Calculated properties

Formula & Case & Theory & Remark & Result \\
\hline
reaction Ru(C2H5)Cp(CO)2* + O* → Ru(CH3CH)Cp(CO)2* + OH* on Ru(10-11) & - & harmonic transition-state theory on r2SCAN+rVV10//rev-vdW-DF2 & the same calculation in rev-vdW-DF2 missed its lab check on barriers; the barrier may be far too high, as the path may not begin at the reactant's lowest pose & log10 of the forward rate constant in s⁻¹ (200 °C, per site at unit coverages) -4.8; log10 of the forward rate constant in s⁻¹ (300 °C, per site at unit coverages) -1.7; log10 of the forward rate constant in s⁻¹ (400 °C, per site at unit coverages) 0.5 \\
reaction Mo((CH3)3CN)2(N(CH3)2)2* → Mo(CH3C(CH2)(CH3)N)((CH3)3CN)(N(CH3)2)2* + H* on Mo(321) precovered with 3.0 N(CH3)2 per nm² & A = 1.67 nm² & harmonic transition-state theory on optB88-vdW//rev-vdW-DF2 & the same calculation in rev-vdW-DF2 missed its lab check on clean surfaces' barriers; the program warned about an electronic state; an adsorbed state may be short-lived; may be too fast, as any rise to the separated fragments isn't counted & log10 of the forward rate constant in s⁻¹ (200 °C) -0.6; log10 of the forward rate constant in s⁻¹ (300 °C) 0.5; log10 of the forward rate constant in s⁻¹ (400 °C) 1.2 \\
HCOOH(ad) → HCOO(ad) + H(ad) on EtCp/Rh(111) (EtCp precoverage 1.9 × 10¹⁴ cm⁻²) & A = 1.57 nm² & harmonic transition-state theory on rev-vdW-DF2 & this method missed its lab check on clean surfaces' barriers & log10 of the forward rate constant in s⁻¹ (200 °C) 13.0; log10 of the forward rate constant in s⁻¹ (300 °C) 13.1; log10 of the forward rate constant in s⁻¹ (400 °C) 13.1; log10 of the backward rate constant in s⁻¹ (300 °C, per site at unit coverages) 6.4 \\
reaction AlH(N(CH3)3)* → Al(N(CH3)3)* + H* on Al/Cu-terminated θ-CuAl2(101) & - & harmonic transition-state theory on r2SCAN+rVV10//rev-vdW-DF2 & the same calculation in rev-vdW-DF2 missed its lab check on barriers & log10 of the forward rate constant in s⁻¹ (200 °C) 11.1; log10 of the forward rate constant in s⁻¹ (300 °C) 11.5; log10 of the forward rate constant in s⁻¹ (400 °C) 11.7; log10 of the backward rate constant in s⁻¹ (300 °C, per site at unit coverages) 8.0 \\
reaction AlCpCl* → Al(Cp)* + Cl* on Al/Ru-terminated RuAl(110) & - & harmonic transition-state theory on rev-vdW-DF2 & this method missed its lab check on barriers; an adsorbate's ring lies on the surface, and has nearly left its metal & log10 of the forward rate constant in s⁻¹ (200 °C) 7.8; log10 of the forward rate constant in s⁻¹ (300 °C) 8.5; log10 of the forward rate constant in s⁻¹ (400 °C) 9.1; log10 of the backward rate constant in s⁻¹ (300 °C, per site at unit coverages) 12.4 \\
reaction Al(CH3CH(CH2)CH3)(acac)* → Al(CH3CH(CH2)CH3)* + acac* on Al-terminated NiAl(100) & acac: acetylacetonate & harmonic transition-state theory on optB88-vdW//rev-vdW-DF2 & the same calculation in rev-vdW-DF2 missed its lab check on barriers & log10 of the forward rate constant in s⁻¹ (200 °C) 2.8; log10 of the forward rate constant in s⁻¹ (300 °C) 4.7; log10 of the forward rate constant in s⁻¹ (400 °C) 6.0; log10 of the backward rate constant in s⁻¹ (300 °C, per site at unit coverages) 4.9 \\
Ir(CH$_2$CHCH$_2$)(CO)$_3$* + O* → Ir(CO)$_3$* + CH$_2$CH(CH$_2$)O* on Ir(111) (7.4 O/nm² precoverage) & A = 1.61 nm² & harmonic transition-state theory on r2SCAN+rVV10//rev-vdW-DF2 & the same calculation in rev-vdW-DF2 missed its lab check on clean surfaces' barriers; a ligand is bound by another atom than usual; an adsorbed state may be short-lived; the barrier may be far too high, as the path may not begin at the reactant's lowest pose; a lower path, on which other bonds change too, may exist; the barrier may be too low, as DFT didn't follow the whole path; a lower path may have been missed; may be too fast, as any rise to the separated fragments isn't counted & log10 of the forward rate constant in s⁻¹ (200 °C, per site at unit coverages) -16.0; log10 of the forward rate constant in s⁻¹ (300 °C, per site at unit coverages) -10.7; log10 of the forward rate constant in s⁻¹ (400 °C, per site at unit coverages) -6.9 \\
surface reaction Al(C$_2$H$_5$)$_3$* + ZrCl$_4$* → Al(C$_2$H$_5$)$_3$Cl* + ZrCl$_3$* on an Al-terminated (110) slab of D0_23 ZrAl$_3$ & - & harmonic transition-state theory on rev-vdW-DF2 & this method missed its lab check on barriers; further bonds break past the saddle & log10 of the forward rate constant in s⁻¹ (200 °C, per site at unit coverages) -2.2; log10 of the forward rate constant in s⁻¹ (300 °C, per site at unit coverages) 0.5; log10 of the forward rate constant in s⁻¹ (400 °C, per site at unit coverages) 2.4; log10 of the backward rate constant in s⁻¹ (300 °C, per site at unit coverages) 7.2 \\
reaction HfCp2(NH)* → HfCp2N* + H* on Hf/N-terminated HfN(100) & - & harmonic transition-state theory on rev-vdW-DF2 & this method missed its lab check on barriers; an adsorbate's ring lies on the surface, and has nearly left its metal & log10 of the forward rate constant in s⁻¹ (200 °C) -5.1; log10 of the forward rate constant in s⁻¹ (300 °C) -2.0; log10 of the forward rate constant in s⁻¹ (400 °C) 0.2; log10 of the backward rate constant in s⁻¹ (300 °C, per site at unit coverages) -0.5 \\
reaction Ti(CH3)2Cp2* + H* → Ti(CH3)2(Cp)* + CpH* on Si-terminated C49-TiSi2(021) (axes a < c < b) & - & harmonic transition-state theory on RPBE//rev-vdW-DF2 & the saddle is only one stage's, and another may be higher; the barrier may be far too high, as the path may not begin at the reactant's lowest pose; DFT didn't follow the whole path & log10 of the forward rate constant in s⁻¹ (200 °C, per site at unit coverages) -11.6; log10 of the forward rate constant in s⁻¹ (300 °C, per site at unit coverages) -7.2; log10 of the forward rate constant in s⁻¹ (400 °C, per site at unit coverages) -4.1; log10 of the backward rate constant in s⁻¹ (300 °C, per site at unit coverages) -3.1 \\